Calculated properties

Li₅BiO₅ (space group No. 12) was studied in r2SCAN, where its r2SCAN gap without the coupling equals 2.13 eV.
Within r2SCAN, Fr₂IBr (space group No. 166) is found to have a r2SCAN gap without the coupling of 4.15 eV.